diamond cubic Si (No. 227), Br substitutional, q = +2, 1 unpaired spin; r2SCAN meta-GGA (remark: rough, as an atom is too loosely held to be harmonic); on-site force constant of Br (softest direction) 1.5 eV/Å²; on-site force constant of Br (intermediate direction) 1.5 eV/Å²; on-site force constant of Br (stiffest direction) 2.5 eV/Å²